{"compound": "MnFe3Sn2(PO4)6", "space_group": "No. 146", "method": "r2SCAN+U shifted to the HSE06 gap", "n(0)": 1.84, "electronic part of the relative permittivity (εel)": 3.38, "n at 589 nm": 1.95, "optical birefringence (λ → ∞)": 0.111, "birefringence (λ = 589 nm)": 0.073, "energy at which direct absorption first reaches 1 per micrometre [eV]": 1.32}
{"compound": "NiTi2O5", "space_group": "No. 15", "method": "r2SCAN+U shifted to the HSE06 gap", "n(0)": 2.28, "electronic part of the relative permittivity (εel)": 5.19, "n at 589 nm": 2.37, "optical birefringence (λ → ∞)": 0.087, "birefringence (λ = 589 nm)": 0.097, "Abbe number Vd": 20}
{"compound": "NaAgCu2Cl4", "space_group": "No. 121", "method": "r2SCAN shifted to the HSE06 gap", "n(0)": 1.82, "electronic part of the relative permittivity (εel)": 3.33, "n at 589 nm": 1.89, "optical birefringence (λ → ∞)": 0.001, "birefringence (λ = 589 nm)": 0.000, "energy at which direct absorption first reaches 1 per micrometre [eV]": 2.63}
{"compound": "Ca3MgTe4", "space_group": "Cmmm", "method": "r2SCAN+rVV10 shifted to the HSE06 gap", "n(0)": 2.50, "electronic part of the relative permittivity (εel)": 6.25, "n at 589 nm": 2.69, "optical birefringence (λ → ∞)": 0.006, "birefringence (λ = 589 nm)": 0.012, "energy at which direct absorption first reaches 1 per micrometre [eV]": 2.88}